DFT results

Li2S(11-20) surface [P6_3/mmc], thickness t = 9.7 Å by DFT (LDA) → electron affinity χ 2.13 eV
MoYO3(100) surface [Pnma], thickness t = 11.8 Å by DFT-r2SCAN (remark: not the ground state) → electron affinity χ 2.96 eV
Ga2In3P5(100) surface [I-4m2], thickness t = 6.0 Å by DFT-PBEsol → electron affinity χ 4.84 eV
Na3Bi [P-3c1], (10-11) surface, 10.3 Å film by r2SCAN+D4 → electron affinity χ 3.00 eV